Simulation summary

Formula; System; Method; Remark; Result
bare NiAl(110) surface; "Cl atom (bonded to Al, and to Al of the surface; one of 2 alike) of intact adsorbed AlCl3, adsorbed at a surface density of 1.08 × 10¹⁴ per cm²"; r2SCAN+rVV10; -; "Cl–Al bond length 2.25 Å; d(Cl–Al_surf) 2.46 Å; Δz above the uppermost heavy atom of the adsorbate-free surface 2.6 Å"
unpassivated silicon (100) in the p(2×2) tilted-dimer structure; "Cl atom (in AlCl2; bonded to Al; one of 2 alike) of reacted AlMeCl2 (split into AlCl2 (on Si) and CH3 (on Si)), adsorbed at a surface density of 0.85 × 10¹⁴ per cm²"; r2SCAN+rVV10; other products may be lower; "Cl–Al bond length 2.09 Å; Δz above the uppermost heavy atom of the adsorbate-free surface 2.7 Å"
clean Rh(111) surface; Cl atom (bonded to Al) of intact adsorbed AlMeCl2, adsorbed at a surface density of 1.01 × 10¹⁴ per cm²; r2SCAN+rVV10; -; "Cl–Al bond length 2.11 Å; Δz above the uppermost heavy atom of the adsorbate-free surface 3.7 Å"
α-cristobalite SiO₂(101) slab with single (Q3) silanols at a coverage of 4.9 nm⁻²; Cl atom (bonded to Al) of intact adsorbed AlCl3, adsorbed at a surface density of 0.61 × 10¹⁴ per cm²; r2SCAN+rVV10; -; "Cl–Al bond length 2.09 Å; Δz above the uppermost heavy atom of the adsorbate-free surface 2.8 Å"
bare α-Al2O3(0001); Cl atom (bonded to Al of the surface) of reacted HCl (split into Cl (on Al) and H (on O)), coverage 0.73 per nm²; r2SCAN+rVV10; other products may be lower; "d(Cl–Al_surf) 2.12 Å; Δz above the uppermost heavy atom of the adsorbate-free surface 2.7 Å"